{"formula": "interstitial O in non-crystalline In-Zn oxide of metal ratio In:Zn = 1:1", "case": "site of a peroxide dumbbell at defect charge 0, one O lying 2.02 Å from Zn and 2.24 Å from In, its partner 2.19 and 2.32 Å from two In atoms", "xc": "DFT-r2SCAN", "remark": "a learned potential made the glass; not checked against measurements, and a related check on crystals missed; the RPA puts such levels lower in energy; one site in one model; includes a lasting rearrangement of the glass", "transition level (0/2-) below Ec [eV]": 0.23}
{"formula": "H interstitial in amorphous In-Ga-Zn-O (In:Ga:Zn = 3:2:1)", "case": "mean of the samples", "xc": "DD-PBE0", "remark": "a learned potential made the glass; not checked against measurements", "conduction band minimum minus the (+1/-1) transition level from the lowest formation energy over sites in each charge state (only the hydride included for -1) [eV]": -0.60}
{"formula": "an interstitial O2 molecule in amorphous InGaZnO4", "case": "mean over sites beside voids", "xc": "DFT-HSE06", "remark": "a learned potential made the glass; not checked against measurements, and a related check on crystals missed", "transition level (0/2-) below Ec [eV]": 0.60, "acceptor level (0/-) below Ec [eV]": 0.76, "double acceptor level (-/2-) below Ec [eV]": 0.42}
{"formula": "N on O's site in amorphous In-Ga-Zn oxide (In:Ga:Zn = 4:2:3)", "case": "at an O site originally bonded to Zn at 1.94 Å, In at 2.12 Å, In at 2.24 Å, In at 2.28 Å", "xc": "DFT-r2SCAN", "remark": "a learned potential made the glass; not checked against measurements, and a related check on crystals missed; the RPA puts such levels lower in energy; one site in one model", "transition level (+/-) below Ec [eV]": 0.64}
{"formula": "interstitial O in amorphous In-Ga oxide (In:Ga = 1:2)", "case": "at a site where it rests at charge 0 as a peroxide ion, with O bonded to Ga at 1.90 Å, Ga at 1.97 Å, and O bonded to In at 2.15 Å, In at 2.26 Å", "xc": "DFT-r2SCAN", "remark": "a learned potential made the glass; not checked against measurements, and a related check on crystals missed; a single hole may be bound too weakly; one site in one model", "acceptor level (0/-) below Ec [eV]": 1.10, "double acceptor level (-/2-) below Ec [eV]": 1.18, "acceptor level (0/-) above Ev [eV]": 0.77, "double acceptor level (-/2-) above Ev [eV]": 0.68}
{"formula": "interstitial O in non-crystalline In-Zn oxide of metal ratio In:Zn = 1:3", "case": "site where the 0 charge state forms a peroxide anion, one O coordinated to three Zn at 1.98, 2.04 and 2.42 Å, the other to two Zn at 1.98 and 2.04 Å", "xc": "DD-PBE0", "remark": "a learned potential made the glass; not checked against measurements, and a related check on crystals missed; a single hole may be bound too weakly; one site in one model", "acceptor level (0/-) below Ec [eV]": -0.12, "double acceptor level (-/2-) below Ec [eV]": 1.44, "acceptor level (0/-) above Ev [eV]": 2.90, "double acceptor level (-/2-) above Ev [eV]": 1.34}
{"formula": "interstitial O in non-crystalline Ga-Zn oxide of metal ratio Ga:Zn = 2:1", "case": "at a site where it rests at charge 0 as a peroxide ion, with O bonded to Ga at 1.92 Å, Zn at 1.96 Å, and O bonded to Ga at 1.87 Å", "xc": "DD-PBE0", "remark": "a learned potential made the glass; not checked against measurements, and a related check on crystals missed; a single hole may be bound too weakly; one site in one model; a lower form of another sort isn't counted", "acceptor level (0/-) below Ec [eV]": 2.14, "double acceptor level (-/2-) below Ec [eV]": 2.71, "acceptor level (0/-) above Ev [eV]": 1.94, "double acceptor level (-/2-) above Ev [eV]": 1.38}
{"formula": "an O vacancy in amorphous In-Ga-Zn oxide (In:Ga:Zn = 10:1:1)", "case": "177-atom sample no. 7", "xc": "HSE06 (relaxed in HSE06)", "remark": "a learned potential made the glass; not checked against measurements; the RPA puts such levels lower in energy", "(+2/0) charge transition level below the conduction band minimum, between the most stable site of each charge state [eV]": -0.31}
{"formula": "interstitial O in non-crystalline In-Ga oxide of metal ratio In:Ga = 1:1", "case": "at a site where it rests at charge 0 as a peroxide ion, with O bonded to In at 2.24 Å, In at 2.39 Å, In at 2.63 Å, and O bonded to In at 2.13 Å, In at 2.17 Å, Ga at 2.34 Å", "xc": "HISS", "remark": "a learned potential made the glass; not checked against measurements, and a related check on crystals missed; one site in one model", "transition level (0/2-) below Ec [eV]": 1.46, "transition level (0/2-) above Ev [eV]": 2.11}
{"formula": "H adatom on free-standing monolayer h-BN", "xc": "rev-vdW-DF2", "remark": "the conduction band edge is a weakly bound state; such values missed their lab check", "donor level (+/0) below Ec [eV]": 2.52, "acceptor level (0/-) below Ec [eV]": 2.42}
{"formula": "peroxide-type STH defect (q = +2) in a-InGaZnO (In/Ga/Zn = 1/3/2)", "case": "average over sites at the VBM", "xc": "DD-PBE0", "remark": "a learned potential made the glass; not checked against measurements, and a related check on crystals missed", "transition level (2+/0) below Ec [eV]": 2.62, "transition level (2+/0) above Ev [eV]": 1.35}
{"formula": "N on O's site in amorphous In-Ga-Zn oxide (In:Ga:Zn = 3:1:2)", "case": "at an O site originally bonded to Ga at 1.85 Å, Zn at 2.02 Å, Zn at 2.05 Å, In at 2.11 Å", "xc": "DFT-HSE06", "remark": "a learned potential made the glass; not checked against measurements, and a related check on crystals missed; the RPA puts such levels lower in energy; one site in one model; includes a lasting rearrangement of the glass", "transition level (+/-) below Ec [eV]": 0.43}
{"formula": "F_O defect in a-Ga-Zn-O (Ga/Zn = 1/5)", "case": "in place of an O atom that had two Zn neighbors at 1.88 and 1.90 Å and one Ga neighbor at 1.98 Å", "xc": "DD-PBE0", "remark": "a learned potential made the glass; not checked against measurements; one site in one model", "transition level (+/-) below Ec [eV]": -0.49}
{"formula": "self-trapped holes (a peroxide at charge +2) in amorphous Ga-Zn oxide (Ga:Zn = 1:1)", "case": "on atoms within a few Å of an O site at the top of the valence band, originally bonded to Zn at 1.91 Å, Zn at 1.99 Å, Zn at 2.02 Å, Zn at 2.05 Å", "xc": "DFT-r2SCAN", "remark": "a learned potential made the glass; not checked against measurements, and a related check on crystals missed; one site in one model; the holes would rather be in the valence band", "transition level (2+/0) below Ec [eV]": 2.17, "transition level (2+/0) above Ev [eV]": -0.32}
{"formula": "O vacancy in amorphous In–Zn–O with a cation ratio In:Zn of 1:2", "case": "156-atom supercell, sample 7", "xc": "DFT-HSE06", "remark": "a learned potential made the glass; not checked against measurements; the RPA puts such levels lower in energy; corrected for the glass's own relaxation", "(+2/0) charge transition level below the conduction band minimum, between the most stable site of each charge state [eV]": -0.58}
{"formula": "O interstitial in amorphous In-Ga-Zn-O (In:Ga:Zn = 2:1:3)", "case": "at a site where it rests at charge 0 as a peroxide ion, with O bonded to Zn at 2.14 Å, In at 2.27 Å, In at 2.34 Å, and O bonded to Zn at 2.06 Å, Zn at 2.07 Å, Ga at 2.23 Å", "xc": "DFT-r2SCAN", "remark": "a learned potential made the glass; not checked against measurements, and a related check on crystals missed; a single hole may be bound too weakly; one site in one model; includes a lasting rearrangement of the glass", "double acceptor level (-/2-) below Ec [eV]": 0.30, "double acceptor level (-/2-) above Ev [eV]": 0.82}